Simulation summary

formula & space group & method & remark & formation energy referenced to the P-1 phases of TlHSe and TlHTe [meV per atom] \\
\hline
Tl2H2TeSe & P-1 & HSE06+D3 & - & 4.554 \\
triclinic Tl4H4Te3Se & P1 & N12 & doubtful: it includes the strain energy of another functional's geometry & 3.302 \\
triclinic Tl4H4TeSe3 & P1 & PBEsol+D3(BJ) & doubtful: it includes the strain energy of another functional's geometry & 3.071 \\